Simulation summary

## SnYLa5SiC2 (space group #71)
WC results
remark: doubtful: it includes the strain energy of another functional's geometry
ΔH_mix relative to Y6SnSiC2 (Fm-3m) and La6SnSiC2 (Fm-3m): 13.99 meV/atom